Computed values

* an O vacancy near the interface of SiO2 on Si(111), 1.0 Å into the amorphous SiO2 from interface 2, at a site bonded to 2 Si: HISS (remark: one site in one model; one charge is only metastable; not converged with the cell's size; the same calculation in HSE06 missed its lab check) transition level above valence band of Si (+2/0) -0.97 eV
* N vacancy close to the Si(001)/Si3N4 interface, 2.4 Å from interface 1 in a-Si3N4, coordinated by 3 Si: TASK (remark: one site in one model; one charge is only metastable; the same calculation in HSE06 missed its lab check) transition level above valence band of Si (0/-1) -0.20 eV
* interstitial H near the interface of HfO2/SiO2 on Si(110), 2.7 Å into the amorphous SiO2 from interface 3, the second interface of SiO2 with HfO2, bonded to 1 O at charge +1, bonded to 1 Hf at charge -1: HISS (remark: one site in one model; one charge is only metastable; its depth differs with its charge; the same calculation in HSE06 missed its lab check) transition level above valence band of Si (+1/0) 2.31 eV
* an N vacancy near the interface of Si2N2O on Si(001), 0.7 Å into the amorphous Si2N2O from interface 2, at a site bonded to 3 Si: TASK (remark: one site in one model; the defect moves or rebonds away from this site; the same calculation in HSE06 missed its lab check) transition level above valence band of Si (+1/-1) 0.97 eV
* silicon dangling bond with two Si neighbors and one O neighbor, near the interface of a ZrO2/SiO2 bilayer on Si(001), 0.6 Å into the silicon from its upper (001) interface with SiO2 (interface 1): TASK (remark: one site in one model; one charge is only metastable; the same calculation in HSE06 failed its lab check) transition level above valence band of Si (0/-1) 1.27 eV
* a regular Si-Si bond with added H near the interface of Si4O5N2 on Si(001), 1.0 Å into the Si from interface 1: HISS (remark: one site in one model; one charge is only metastable; the defect moves or rebonds away from this site; the same calculation in HSE06 missed its lab check) transition level above valence band of Si (0/-1) 1.62 eV
* a Ge vacancy near the interface of pseudomorphic Si0.75Ge0.25 on Si(001), 4.9 Å into the Si0.75Ge0.25 from interface 1, at a site bonded to 1 Ge + 3 Si: HSE06 (remark: one site in one model; this method missed its lab check) transition level above valence band of Si (-1/-2) 0.98 eV, transition level below conduction band of Si (-1/-2) 0.15 eV
* interstitial H near the interface of HfO2 on Si(001), 7.9 Å into the Si from interface 2, the lower (001) face of Si against HfO2, bonded to 2 Si at charge +1, bonded to 1 Si at charge -1: TASK (remark: one site in one model; its depth differs with its charge; the same calculation in HSE06 missed its lab check) transition level above valence band of Si (+1/-1) 0.65 eV
* interstitial H near the interface of Al2O3 on Si(001), 1.5 Å into the amorphous Al2O3 from interface 2, the lower (001) face of Si against Al2O3, bonded to 1 O at charge +1, bonded to 1 Si at charge -1: HSE06 (remark: one site in one model; its depth differs with its charge; this method missed its lab check) transition level above valence band of Si (+1/-1) 0.92 eV, transition level below conduction band of Si (+1/-1) 0.21 eV, transition level above valence band of amorphous Al2O3 (+1/-1) 4.22 eV, transition level below conduction band of amorphous Al2O3 (+1/-1) 1.21 eV
* silicon dangling bond with two Si neighbors and one O neighbor, near the interface of an Al2O3/SiO2 bilayer on Si(001), depth 0.5 Å in the Si, lower (001) face against SiO2, interface 4: TASK (remark: one site in one model; one charge is only metastable; the same calculation in HSE06 failed its lab check) transition level above valence band of Si (0/-1) 1.13 eV